amorphous InGaZnO4 quenched at 270 K/ps, Zn atom (bonded to 4 O at 1.93 to 2.01 Å), sample 8, generated by quenching, no defect introduced by r²SCAN with semicore states (remark: such values missed their lab check; a learned potential made the glass) => C_Q (e²qQ/h) of ⁶⁷Zn 25.1 MHz